Computed values

DFT-PBEsol gives SrCdSi [P6_3/mmc] a stiffness matrix element C33 of 48.55 GPa, a stiffness matrix element C44 of 34.08 GPa, an isotropic Poisson ratio (VRH) of 0.210, a vL (polycrystal) of 4.333 km s⁻¹, a speed of sound (shear waves, polycrystal) of 2.627 km s⁻¹ and a Debye temperature from elastic constants of 293.5 K.
DFT-HSE06 gives antiperovskite Mn4N [Pm-3m] (uniaxial strain ε = +1% along [001]) an average DOS within approximately ±0.2 eV of the Fermi level of 0.536 states/eV per atom, an electron spin polarization in an energy window around EF of -82.61 %, a largest single-site spin moment (m_max) of 4.202 μB, an energy relative to the unstrained structure of 0.270 meV atom⁻¹ and a σ_uniaxial (tensile > 0) of 0.553 GPa. Experimentally, unstrained Mn4N (ε, Pm-3m) has an ordered moment of 3.85 μB (for Mn, 77 K, Mn I site, neutron diffraction).
DFT-PBEsol predicts that PbSn [Pmna] (remark: without LO-TO splitting) has a maximum zone-center phonon frequency (no LO-TO splitting) of 175 1/cm.
vdW-DF3-opt2 gives hexagonal-diamond Ge [P6_3/mmc] (uniaxial strain ε = -2% along [1-100]) an energy relative to the unstrained structure of 3.517 meV atom⁻¹ and a σ_uniaxial (tensile > 0) of -2.442 GPa.
optB88-vdW gives RuCoAl [Cmcm] ((001) biaxial strain, ε∥ = +1.6%, ε⊥ = 0) an average DOS within approximately ±0.2 eV of the Fermi level of 1.077 states/eV per atom, an electron spin polarization in an energy window around EF of -38.11 % and a largest single-site spin moment (m_max) of 1.624 μB.
EAM (force field) gives Zr4W [I4/m] (remark: without LO-TO splitting) a maximum zone-center phonon frequency (no LO-TO splitting) of 207 1/cm.
DFT-PBEsol predicts that TiAsPO6F2 [P3m1] (remark: doubtful) has a directionally averaged hole effective mass (harmonic mean) of 2.023 m0.
HSE06+D3 gives Te2AsPCl2 [Pm] a mass per unit volume of 4.415 g/cm3, a ⟨dNN⟩ of 2.468 Å, an average bond length from As to its 6 closest atoms of 2.746 Å and an average bond length from P to its 6 closest atoms of 2.871 Å.
r²SCAN+rVV10 predicts that 2H-SnS2 [P-3m1] has an average volume per atom of 23.1 A^3/atom.
DFT (LDA) gives Ag2Au2Al [C2/m] an average volume per atom of 16.0 A^3/atom.
DFT-PBEsol gives In3Al4Sb7 [R3m] a stiffness matrix element C13 of 27.11 GPa, a stiffness matrix element C33 of 92.56 GPa, a stiffness matrix element C44 of 22.15 GPa, an isotropic Poisson ratio (VRH) of 0.280, a Vickers hardness (empirical model) of 3.790 GPa and a vL (polycrystal) of 4.081 km s⁻¹.
DFT-r2SCAN gives Ti4NbCu3 [P4/mmm] a magnetization M of 0.35 μB/atom.